Calculated properties

## tetragonal antiperovskite Li2HOCl, free-standing 2D crystal, layer count 1
r2SCAN+D3(BJ) results
thickness excluding van der Waals radii: 2.996 Å
lattice parameter a: 3.784 Å

## Sb2Te5, neutral antisite Sb on the Te sublattice (SbTe) (4-fold site) in a sheet, 35-site supercell
PBEsol results
thickness excluding van der Waals radii: 4.298 Å
average outward relaxation of the first-neighbor shell around the defect: 0.024 Å
greatest distance moved by any host atom: 0.097 Å

## WTe2, Se substituting for Te in a sheet, 4.17% Se
HSE06 results
thickness excluding van der Waals radii: 3.707 Å
mean dopant–neighbour distance over the 3 closest atoms: 2.529 Å
ΔA_atom/A_atom: -0.567 %

## tin platinum sulfide (Sn2PtS6), neutral S vacancy defect (VS) (next to 1 Pt and 2 Sn) in a sheet, 27-site supercell
HSE06 results
thickness excluding van der Waals radii: 3.170 Å
average outward relaxation of the first-neighbor shell around the defect: 0.089 Å
greatest distance moved by any host atom: 0.534 Å

## AlGeTe3, neutral Ge vacancy defect (VGe) in a sheet, 40-site supercell
r2SCAN results
thickness excluding van der Waals radii: 3.641 Å
average outward relaxation of the first-neighbor shell around the defect: -0.466 Å
greatest distance moved by any host atom: 1.163 Å

## BiTeSe4 in P-1, free-standing 2D crystal, 2 layers thick
rVV10 results
remark: doubtful: the cells may differ in a second way, such as a distortion that only some of them made, so their differences needn't come from the stated change
thickness excluding van der Waals radii: 9.398 Å
mean spacing of neighbouring layers: 5.953 Å

## Sn3Se3S, neutral antisite Sn on the Se sublattice (SnSe) (2-fold site) in a sheet, 28-site supercell
PBEsol results
thickness excluding van der Waals radii: 7.455 Å
average outward relaxation of the first-neighbor shell around the defect: -0.100 Å
greatest distance moved by any host atom: 0.432 Å

## BiSbTe3, neutral antisite Te on the Bi sublattice (TeBi) in a sheet, 20-site supercell
r2SCAN results
thickness excluding van der Waals radii: 7.654 Å
average outward relaxation of the first-neighbor shell around the defect: 0.049 Å
greatest distance moved by any host atom: 0.503 Å

## tantalum selenide (Ta5Se2), neutral Ta vacancy defect (VTa) (next to 14 Ta) in a sheet, 28-site supercell
r2SCAN results
thickness excluding van der Waals radii: 8.866 Å
average outward relaxation of the first-neighbor shell around the defect: -0.034 Å
greatest distance moved by any host atom: 0.106 Å

## hafnium tin sulfide (HfSnS4), P on the S site (PS) (next to 1 Hf and 2 Sn) in a sheet, P doping level: 6.25%
HSE06 results
thickness excluding van der Waals radii: 3.068 Å
mean dopant–neighbour distance over the 3 closest atoms: 2.613 Å
ΔA_atom/A_atom: 1.632 %

## ordered W0.4Mo0.6S0.4Se1.6, Ta on the W site (TaW) (next to 6 Se) in a sheet, Ta doping level: 25%
r2SCAN results
thickness excluding van der Waals radii: 3.527 Å
mean dopant–neighbour distance over the 6 closest atoms: 2.568 Å
ΔA_atom/A_atom: 1.026 %

## HfSTe, Br on the S site (BrS) in a sheet, Br doping level: 25%
r2SCAN results
thickness excluding van der Waals radii: 3.707 Å
mean dopant–neighbour distance over the 3 closest atoms: 2.794 Å
ΔA_atom/A_atom: -0.267 %

## VPO5, neutral antisite vanadium on the P sublattice in a sheet, 28-site supercell
HSE06 results
thickness excluding van der Waals radii: 2.097 Å
average outward relaxation of the first-neighbor shell around the defect: 0.155 Å
greatest distance moved by any host atom: 0.158 Å

## Cu2Sb2Se5, neutral Se vacancy defect (VSe) (next to 2 Cu) in a sheet, 36-site supercell
r2SCAN results
thickness excluding van der Waals radii: 5.941 Å
average outward relaxation of the first-neighbor shell around the defect: 0.359 Å
greatest distance moved by any host atom: 0.384 Å

## MnS2, Fe substituting for Mn in a sheet, 14.3% Fe
r2SCAN results
thickness excluding van der Waals radii: 2.620 Å
mean dopant–neighbour distance over the 6 closest atoms: 2.305 Å
ΔA_atom/A_atom: -0.695 %

## kaolinite (H4Al2Si2O9), free-standing 2D crystal, 2 layers thick
r2SCAN+D3(BJ) results
thickness excluding van der Waals radii: 12.33 Å
mean spacing of neighbouring layers: 7.072 Å

## palladium tin telluride (Pd5SnTe2), neutral antisite Pd on the Sn sublattice (PdSn) in a sheet, 32-site supercell
r2SCAN results
thickness excluding van der Waals radii: 7.234 Å
average outward relaxation of the first-neighbor shell around the defect: -0.029 Å
greatest distance moved by any host atom: 0.045 Å

## CoSb2O3Br2, Pb substituting for Sb in a sheet, 12.5% Pb
r2SCAN results
remark: not the ground state
thickness excluding van der Waals radii: 6.066 Å
mean dopant–neighbour distance over the 3 closest atoms: 2.366 Å
ΔA_atom/A_atom: 0.328 %

## Sb2STe2, neutral S vacancy (6-fold site) in a sheet, 40-atom cell
HSE06 results
thickness excluding van der Waals radii: 7.890 Å
average outward relaxation of the first-neighbor shell around the defect: 0.016 Å

## MgV2O2F8, neutral vanadium vacancy defect (Va_{V}) in a sheet, 26-site supercell
r2SCAN results
thickness excluding van der Waals radii: 6.242 Å
greatest distance moved by any host atom: 1.589 Å

## LuOBr, Te substituting for Br in a sheet, 25% Te
r2SCAN results
thickness excluding van der Waals radii: 7.051 Å
mean dopant–neighbour distance over the 3 closest atoms: 3.187 Å
ΔA_atom/A_atom: -1.243 %

## In4Se3S, Ga substituting for In (site 1 of 4) in a sheet, 12.5% Ga
HSE06 results
thickness excluding van der Waals radii: 5.319 Å
mean dopant–neighbour distance over the 4 closest atoms: 2.502 Å
ΔA_atom/A_atom: -1.683 %

## C3NH5Br in P-1, sheet, 1 layer
HSE06+D3 results
thickness excluding van der Waals radii: 4.098 Å
lattice parameter a: 5.326 Å
unit-cell parameter b: 8.851 Å

## HfNbSn2S8, neutral S vacancy (site 5 of 8) in a sheet, 36-atom cell
r2SCAN results
thickness excluding van der Waals radii: 3.284 Å
average outward relaxation of the first-neighbor shell around the defect: 0.366 Å
greatest distance moved by any host atom: 0.408 Å

## MgVI4, neutral I-on-V antisite in a sheet, 36-atom cell
HSE06 results
thickness excluding van der Waals radii: 4.437 Å
average outward relaxation of the first-neighbor shell around the defect: 0.395 Å
greatest distance moved by any host atom: 0.815 Å

## Mo3S5Te, neutral Mo vacancy defect (VMo) (next to 6 S) in a sheet, 27-site supercell
PBEsol results
thickness excluding van der Waals radii: 3.578 Å
average outward relaxation of the first-neighbor shell around the defect: 0.002 Å
greatest distance moved by any host atom: 0.171 Å

## barium gold phosphide (Ba2AuP), thin (110)-oriented layer, thickness ≈ 8 Å, indices referred to the ordered cell, As substituted for the outermost P
PBEsol results
remark: doubtful
thickness excluding van der Waals radii: 5.441 Å

## GeO, Al on the Ge site (AlGe) in a sheet, Al doping level: 6.25%
HSE06 results
thickness excluding van der Waals radii: 2.360 Å
mean dopant–neighbour distance over the 3 closest atoms: 1.788 Å
ΔA_atom/A_atom: 0.843 %

## ordered Hf0.8Zr0.2S1.6Te0.4, neutral S vacancy defect (VS) (site 2 of 4) in a sheet, 30-site supercell
HSE06 results
thickness excluding van der Waals radii: 4.216 Å
average outward relaxation of the first-neighbor shell around the defect: 0.418 Å
greatest distance moved by any host atom: 0.430 Å

## ordered GeSe0.5Te0.5 in Pmc21, free-standing 2D crystal, 4 layers thick
r2SCAN+rVV10 results
remark: doubtful: the cell's symmetry or starting geometry may have kept it from a lower structure
thickness excluding van der Waals radii: 20.84 Å

## ordered In0.5Ga0.5S0.75Se0.25, Ge on the Ga site (GeGa) (next to 1 In and 3 S) in a sheet, Ge doping level: 12.5%
r2SCAN results
thickness excluding van der Waals radii: 5.002 Å
mean dopant–neighbour distance over the 4 closest atoms: 2.505 Å
ΔA_atom/A_atom: 1.206 %

## copper tin bromide (Cu2SnBr6), neutral antisite Sn on the Cu sublattice (SnCu) in a sheet, 36-site supercell
r2SCAN results
thickness excluding van der Waals radii: 3.377 Å
average outward relaxation of the first-neighbor shell around the defect: 0.110 Å
greatest distance moved by any host atom: 0.220 Å